- hydroxylated monoclinic HfO2(001), with 7.6 bridging OH per nm², then modified (added HF: 0.9 per nm²), recoil ejection of HfF from the surface, 18.02 eV kick of the HfF group as a whole away from the surface along its normal, attached through 6 Hf-O bonds, Hf 1.90 Å below the topmost atom, 1.06 nm² cell at 0 K, one trajectory, fragment = kicked atoms with any co-departing ligands, minus dropped ones: r²SCAN molecular dynamics (remark: may be off, as the trajectory didn't conserve energy well) maximum restoring force on the departing fragment 5.19 eV/Å, rise of the departing fragment at the peak restoring force 1.54 Å
- α-PdCl₂(110) surface, reaction Pd* + 2 Cl* + HBr(g) → Pd vacancy + PdClBr(g) + HCl(g) at a top Pd atom (originally bonded to 4 Cl), 1.55 nm² surface cell: rev-vdW-DF2//r²SCAN+rVV10 (remark: r2SCAN+rVV10 missed its lab check on which materials etch; another spin state is close in energy) overall reaction energy, normalised to the number of atoms removed 4.33 eV
- CH₃CH(CH₃)OH* dissociation to CH₃CH(CH₃)O* and H* on the Rh(111) surface with 1.9 preadsorbed EtCp ligands per nm², surface cell area 1.57 nm²: harmonic transition-state theory on rev-vdW-DF2 (remark: this method missed its lab check on clean surfaces' barriers; any barrier to entering the layer is left out; may be too fast, as any rise to the separated fragments isn't counted) base-10 logarithm of the reaction probability per incident gas molecule at 300 °C, if not blocked by the layer -2.2
- the reaction BHN(C(CH3)(NCH3))(CH3)* → Me-amd* + BH* on Co(0001), Me-amd: N,N'-dimethylacetamidinate: harmonic transition-state theory on rev-vdW-DF2 (remark: this method missed its lab check on barriers) log10 k_fwd (s⁻¹) at 200 °C 4.4, log10 k_fwd (s⁻¹) at 300 °C 6.1, log10 k_fwd (s⁻¹) at 400 °C 7.3, base-10 logarithm of the per-site reverse rate constant in s⁻¹ at 300 °C and unit coverages 9.6
- amorphous In-Ga-Zn-O (In:Ga:Zn = 3:1:2), In atom (bonded to 5 O; 3.85 Å from the defect) at an O vacancy (charge +2; the missing O was bonded to 4 In; nearest metals In at 2.3 Å, In at 2.4 Å, In at 2.5 Å, In at 2.6 Å and Ga at 3.5 Å): LAK on r²SCAN geometries (remark: such values missed their lab check, which had only other elements; a learned potential made the glass) indium-115 quadrupolar coupling C_Q -211 MHz
- cubic Y₂O₃ (#206), Al_Y-Al_Y pair, charge 0, C1 symmetry, atom: the defect's Al with the longer distance to its nearest O, with 5 O as neighbours: DFT-r2SCAN (remark: the structure may be metastable in r2SCAN) Einstein wavenumber ν̃_E in the stiffest direction with the remaining atoms held fixed 435 cm-1, Einstein wavenumber along the intermediate principal axis (all other atoms fixed) 399 cm-1, Einstein wavenumber along the softest principal axis (all other atoms fixed) 311 cm-1
- cubic C (#227), point defect Os_C, charge +1, spin 1/2, about D2d symmetry, nucleus: C with 4 C at 1.54 to 1.56 Å, 2.97 Å from the atom with the most spin, mean of 4 alike: PBEsol on HSE06 geometries (remark: not a gapped ground state in this method) ¹³C isotropic hyperfine parameter a_iso -0.57 MHz, dipolar part of the ¹³C hyperfine interaction, (A∥ − A_iso)/2 0.62 MHz, net spin within the atom's Voronoi cell 0.002 electrons
- aqueous-phase hydrolysis of the Si-O linkage by water in the SiF₃-OSiH₃ cluster representing SiO₂, associative route in pure H₂O, 2 explicit waters in addition to the reactants: ωB97M-V/SMD//B3LYP-D4 (remark: this method missed its lab check) fourth transition-state free energy with respect to infinitely separated reactants (silicon–oxygen bond cleavage, 25 °C) 31.9 kJ/mol, ΔG_PC relative to isolated reactants (T = 25 °C) 27.5 kJ/mol